First-principles data

1. geikielite (MgO₃Ti), (0001)-oriented surface, 18.5 Å thick layer: BLYP (remark: doubtful: it includes the strain energy of another functional's geometry) surface energy 0.98 J/m2
2. (100)-oriented Cd₂S₃Zn surface [C2], 18.0 Å thick layer: DFT (PBEsol) surface energy 0.45 J/m2
3. (001)-oriented FeB-type SiTi surface [Pnma], 7.4 Å thick layer: DFT (PBEsol) work function 4.12 eV
4. (110)-oriented Hg₂K surface [Imma], 6.5 Å thick layer: DFT (PBEsol) (remark: doubtful) work function 2.84 eV
5. AlInN₂ [P4̄m2]: PW91 volume 13.1 Å³/atom
6. ClNZr, neutral Va_N defect in a sheet, 24-atom supercell, referenced to the pure elements: PET-OMat-S (machine-learned potential) formation energy 3.15 eV
7. C₂Ni₆SScTe [Pm]: DFT (PBE) (remark: doubtful: it includes the strain energy of another functional's geometry) energy of mixing from ScNi6C2Te2 and ScNi6C2S2 in the Pm structure 5.358 meV/atom
8. ILuPTl, S_I defect in a sheet, 11.1% S doping: DFT (PBEsol) computed widest gap near the Fermi level 1.917 eV, computed gap between filled and empty levels 0.000 eV